Calculated properties

| crystal | system | method | remark | O–O bond length [Å] | highest harmonic wavenumber of the defect with the host atoms frozen [cm^-1] | average Bader charge of those O atoms [e] |
|---|---|---|---|---|---|---|
| an interstitial O2 molecule in amorphous In-Ga oxide (In:Ga = 1:2) | charge -2, as a peroxide ion, with O bonded to Ga at 2.00 Å, Ga at 2.07 Å, and O bonded to Ga at 1.95 Å, Ga at 2.13 Å | r2SCAN | a learned potential made the glass | 1.457 | 922 | -0.71 |
| intact O2 molecule in the interstitial space of amorphous In–Ga–Zn oxide (In/Ga/Zn = 4/1/1) | net charge 0, triplet molecular O2, not bound to a metal through either O | r2SCAN | a learned potential made the glass | 1.206 | 1560 | -0.06 |
| peroxide defect formed by hole self-trapping (charge state +2) in amorphous In-Ga-Zn-O (In:Ga:Zn = 1:2:1) | charge +2, as a peroxide ion, with O bonded to Ga at 2.06 Å, In at 2.15 Å, Zn at 2.30 Å, and O bonded to Ga at 1.89 Å, In at 2.32 Å | r2SCAN | a learned potential made the glass | 1.475 | 874 | -0.70 |
| O at an interstitial site in amorphous Ga-Zn oxide (Ga:Zn = 1:5 at. ratio) | charge 0, as a peroxide ion, with O bonded to Ga at 1.93 Å, Zn at 2.03 Å, Zn at 2.18 Å, and O bonded to Zn at 2.07 Å, Ga at 2.25 Å | r2SCAN | a learned potential made the glass | 1.488 | 854 | -0.72 |
| an interstitial O2 molecule in amorphous InGaZnO4 (cooled at 270 K/ps) | charge -2, as a peroxide ion, with O bonded to In at 2.11 Å, In at 2.26 Å, and O bonded to Zn at 2.00 Å, Ga at 2.03 Å | r2SCAN | a learned potential made the glass | 1.482 | 864 | -0.71 |
| O at an interstitial site in amorphous In-Ga oxide (In:Ga = 1:1 at. ratio) | charge 0, as a peroxide ion, with O bonded to Ga at 1.89 Å, In at 2.21 Å, and O bonded to In at 2.15 Å, Ga at 2.27 Å, In at 2.37 Å | r2SCAN | a learned potential made the glass | 1.502 | 834 | -0.71 |
| a-Ga2O3 with interstitial O | charge 0, as a peroxide ion, with O bonded to Ga at 1.88 Å, Ga at 2.15 Å, and O bonded to Ga at 1.98 Å, Ga at 2.08 Å | r2SCAN | a learned potential made the glass | 1.459 | 922 | -0.70 |
| O2 interstitial in amorphous In-Ga oxide with a cation ratio of In:Ga = 3:1 | charge -1, as a superoxide ion, with O bonded to In at 2.28 Å, and O bonded to Ga at 2.20 Å, In at 2.28 Å | r2SCAN | a learned potential made the glass | 1.324 | 1169 | -0.41 |
| an interstitial O2 molecule in amorphous In-Ga-Zn oxide (In:Ga:Zn = 1:1:4) | charge -1, as a superoxide ion, with O bonded to Zn at 2.14 Å, In at 2.32 Å, and O bonded to Zn at 2.18 Å, Zn at 2.19 Å | r2SCAN | a learned potential made the glass | 1.345 | 1067 | -0.45 |
| intact O2 molecule in the interstitial space of amorphous In–Ga–Zn oxide (In/Ga/Zn = 2/1/1) | charge -1, as a superoxide ion, with O bonded to In at 2.36 Å, and O bonded to Zn at 2.19 Å, In at 2.42 Å | r2SCAN | a learned potential made the glass | 1.328 | 1136 | -0.39 |
| O2 interstitial in amorphous Ga-Zn oxide with a cation ratio of Ga:Zn = 1:2 | charge -2, as a peroxide ion, with O bonded to Zn at 2.08 Å, Zn at 2.11 Å, Zn at 2.17 Å, and O bonded to Ga at 1.91 Å, Zn at 2.16 Å | r2SCAN | a learned potential made the glass | 1.488 | 870 | -0.71 |
| an interstitial O2 molecule in amorphous In-Ga-Zn oxide (In:Ga:Zn = 2:1:2) | charge -1, as a superoxide ion, with O bonded to In at 2.40 Å, In at 2.61 Å, and O bonded to Zn at 2.00 Å | r2SCAN | a learned potential made the glass | 1.326 | 1164 | -0.39 |
| O2 interstitial in amorphous In-Zn oxide with a cation ratio of In:Zn = 1:1 | charge -2, as a peroxide ion, with O bonded to In at 2.20 Å, In at 2.36 Å, In at 2.64 Å, and O bonded to Zn at 2.10 Å, Zn at 2.16 Å, In at 2.19 Å | r2SCAN | a learned potential made the glass; in a larger cell the conduction band may take its electrons | 1.495 | 842 | -0.74 |
| O2 interstitial in amorphous Ga-Zn oxide with a cation ratio of Ga:Zn = 2:1 | charge -2, as a peroxide ion, with O bonded to Ga at 1.93 Å, Zn at 2.02 Å, and O bonded to Ga at 2.05 Å, Zn at 2.06 Å | r2SCAN | a learned potential made the glass | 1.471 | 890 | -0.71 |
| an interstitial O2 molecule in amorphous In-Zn oxide (In:Zn = 5:1) | charge -1, as a superoxide ion, with O bonded to Zn at 2.44 Å, In at 2.60 Å, and O bonded to In at 2.27 Å, In at 2.38 Å | r2SCAN | a learned potential made the glass | 1.334 | 1088 | -0.43 |
| intact O2 molecule in the interstitial space of amorphous In–Ga–Zn oxide (In/Ga/Zn = 2/1/3) | charge -2, as a peroxide ion, with O bonded to Zn at 2.02 Å, In at 2.30 Å, In at 2.33 Å, and O bonded to Zn at 2.04 Å, In at 2.29 Å, In at 2.33 Å | r2SCAN | a learned potential made the glass | 1.534 | 822 | -0.74 |
| O2 interstitial in amorphous Ga-Zn oxide with a cation ratio of Ga:Zn = 1:1 | charge -1, as a superoxide ion, with O bonded to Ga at 2.09 Å, and O bonded to Zn at 2.23 Å | r2SCAN | a learned potential made the glass | 1.319 | 1186 | -0.40 |
| self-trapped holes (a peroxide at charge +2) in amorphous In-Ga-Zn oxide (In:Ga:Zn = 3:2:1) | charge +2, as a peroxide ion, with O bonded to Zn at 2.04 Å, In at 2.23 Å, and O bonded to Ga at 1.92 Å, Zn at 2.07 Å, Zn at 2.44 Å | r2SCAN | a learned potential made the glass | 1.483 | 877 | -0.71 |
| intact O2 molecule in the interstitial space of amorphous In–Ga–Zn oxide (In/Ga/Zn = 3/1/1) | charge -2, as a peroxide ion, with O bonded to Ga at 1.95 Å, In at 2.26 Å, and O bonded to Ga at 2.07 Å, In at 2.22 Å | r2SCAN | a learned potential made the glass | 1.465 | 898 | -0.71 |
| peroxide defect formed by hole self-trapping (charge state +2) in amorphous In-Ga-Zn-O (In:Ga:Zn = 10:1:1) | charge +2, as a peroxide ion, with O bonded to Ga at 1.91 Å, In at 2.27 Å, and O bonded to In at 2.11 Å, In at 2.24 Å | r2SCAN | a learned potential made the glass; the holes would rather be in the valence band | 1.466 | 897 | -0.69 |
| interstitial O in amorphous Ga-Zn oxide (Ga:Zn = 5:1) | charge 0, as a peroxide ion, with O bonded to Ga at 2.00 Å, Zn at 2.32 Å, and O bonded to Ga at 1.89 Å, Ga at 1.93 Å | r2SCAN | a learned potential made the glass | 1.489 | 857 | -0.70 |
| intact O2 molecule in the interstitial space of amorphous In–Ga–Zn oxide (In/Ga/Zn = 4/2/3) | charge -1, as a superoxide ion, with O bonded to Ga at 2.25 Å, In at 2.43 Å, and O bonded to In at 2.22 Å, In at 2.32 Å | r2SCAN | a learned potential made the glass | 1.335 | 1088 | -0.43 |
| O2 interstitial in amorphous In-Zn oxide with a cation ratio of In:Zn = 1:5 | charge -1, as a superoxide ion, with O bonded to Zn at 2.05 Å, Zn at 2.38 Å, and O bonded to Zn at 2.10 Å, Zn at 2.18 Å | r2SCAN | a learned potential made the glass | 1.324 | 1168 | -0.41 |
| an interstitial O2 molecule in amorphous In-Ga oxide (In:Ga = 1:5) | charge 0, as a triplet O2 molecule, with O bonded to no metal, and O bonded to no metal | r2SCAN | a learned potential made the glass | 1.206 | 1582 | -0.04 |
| a-In2O3 with interstitial O | charge 0, as a peroxide ion, with O bonded to In at 2.18 Å, In at 2.49 Å, In at 2.54 Å, and O bonded to In at 2.11 Å, In at 2.36 Å, In at 2.45 Å | r2SCAN | a learned potential made the glass | 1.512 | 821 | -0.72 |
| an interstitial O2 molecule in amorphous In-Ga-Zn oxide (In:Ga:Zn = 5:1:6) | charge -2, as a peroxide ion, with O bonded to Zn at 2.07 Å, In at 2.29 Å, Zn at 2.44 Å, and O bonded to In at 2.15 Å, In at 2.23 Å, In at 2.56 Å | r2SCAN | a learned potential made the glass | 1.517 | 840 | -0.72 |
| O2 interstitial in amorphous In-Zn oxide with a cation ratio of In:Zn = 2:1 | charge -2, as a peroxide ion, with O bonded to Zn at 1.99 Å, In at 2.18 Å, Zn at 2.26 Å, and O bonded to In at 2.18 Å, In at 2.22 Å | r2SCAN | a learned potential made the glass | 1.458 | 937 | -0.71 |
| peroxide defect formed by hole self-trapping (charge state +2) in amorphous In-Ga-Zn-O (In:Ga:Zn = 1:3:2) | charge +2, as a peroxide ion, with O bonded to Zn at 1.96 Å, Zn at 2.06 Å, In at 2.46 Å, and O bonded to Zn at 2.01 Å, In at 2.34 Å, Zn at 2.49 Å | r2SCAN | a learned potential made the glass; the holes would rather be in the valence band | 1.512 | 818 | -0.71 |
| interstitial oxygen in amorphous indium gallium zinc oxide (In:Ga:Zn = 1:3:6) | charge 0, as a peroxide ion, with O bonded to Zn at 1.92 Å, Zn at 1.95 Å, Zn at 2.24 Å, and O bonded to Zn at 1.98 Å, Zn at 2.10 Å | r2SCAN | a learned potential made the glass | 1.510 | 856 | -0.71 |
| self-trapped holes (a peroxide at charge +2) in amorphous In-Zn oxide (In:Zn = 1:3) | charge +2, as a peroxide ion, with O bonded to Zn at 2.01 Å, Zn at 2.11 Å, In at 2.31 Å, and O bonded to Zn at 2.01 Å, In at 2.35 Å | r2SCAN | a learned potential made the glass | 1.498 | 823 | -0.72 |
| intact O2 molecule in the interstitial space of amorphous In–Ga–Zn oxide (In/Ga/Zn = 3/1/2) | net charge 0, triplet molecular O2, not bound to a metal through either O | r2SCAN | a learned potential made the glass | 1.212 | 1534 | -0.07 |
| intact O2 molecule in the interstitial space of amorphous In–Ga–Zn oxide (In/Ga/Zn = 2/3/1) | charge -2, as a peroxide ion, with O bonded to Ga at 1.95 Å, and O bonded to Ga at 2.11 Å, In at 2.16 Å, In at 2.29 Å | r2SCAN | a learned potential made the glass | 1.475 | 878 | -0.72 |